First-principles data

## Fm-3m BaF2(111) on monolayer ZrS2
r2SCAN+rVV10 results
remark: this method missed its lab check
normal component of the film's electronic dielectric tensor: 2.30